Calculations on a (001) film of Sc3GeS2 (about 11 Å thick ({110} on the underlying cubic axes)) with DFT (PBEsol) yield a work function of 2.8 eV.
Calculations on a (0001) film of Cr3N2 (about 7 Å thick, with O for the outermost N) with TM yield a work function of 5.1 eV.
Calculations on Sc4RhPd2Ag(10-10) surface (No. 166) (4.0 Å film) with HSE06 hybrid DFT yield a work function of 3.2 eV.
Calculations on TiIn3(100) surface (No. 139) (6.2 Å film) with HISS yield a work function of 4.3 eV.
With HSE06 hybrid DFT, we obtain for Hf2Mn3Ge(10-10) surface (No. 194) (8.5 Å film) (remark: doubtful: the result may owe much to the strain of another method's geometry) a work function of 3.9 eV.
With DFT (PBEsol), we obtain for Mn3Rh2Pt(10-10) surface (No. 164) (7.4 Å film) a work function of 4.4 eV.
With HSE06 hybrid DFT, we obtain for BaPd2Ge(11-20) surface (No. 194) (10.9 Å film) a work function of 3.1 eV.
With r2SCAN meta-GGA, we obtain for ordered Mg2In2.5Ga0.5(110) surface (No. 123) (9.1 Å film) a work function of 4.0 eV.
With r2SCAN+SOC, we obtain for B2 ThSe(110) surface (10.2 Å film) a work function of 2.4 eV.
Calculations on TaPt2(001) surface (No. 63) (11.8 Å film) with DFT (PBEsol) yield a work function of 5.0 eV.
With DFT-LDA, we obtain for a Te_I center (next to 1 Bi, 4 I, 4 O and 4 Y) in a sheet of YBiO2I2 (1 in 8) (remark: doubtful) a work function of 6.2 eV.
Calculations on Ni4InSn6(001) surface (No. 121) (14.1 Å film) with r2SCAN meta-GGA yield a work function of 4.6 eV.
With DFT (PBEsol), we obtain for the (001) surface of Na2Li2IrO4 (C2/m) (6.0 Å film) a work function of 2.6 eV.
With r2SCAN meta-GGA, we obtain for Zr2Ge(101) surface (No. 140) (6.2 Å film) a work function of 3.3 eV.
Calculations on a (110) film of ZrAu2Ga (about 9 Å thick, with Pd for the outermost Au) with r2SCAN meta-GGA yield a work function of 3.9 eV.
With HSE12s, we obtain for a (100) film of BaPtGa3 (about 11 Å thick, with Al for the outermost Ga) a work function of 3.6 eV.